* In1 Mg1 Ni1 Pd1 [F-43m]: DFT (PBEsol) bulk modulus B_0 123 GPa
* Be1 Cs4 Sb2 [R-3m]: DFT (r2SCAN) harmonic average of the effective mass of holes over crystal directions 1.418 m0
* Mg4ZnO5 [R-3m]: DFT (PBEsol) elastic-constant Debye temperature T_D 784.1 K
* Pt1 S8 Sn1 Zr2 [P3m1], on the lattice of Ti2SnPtS8: rVV10 (remark: without LO-TO splitting) highest optical phonon frequency at Γ 363 1/cm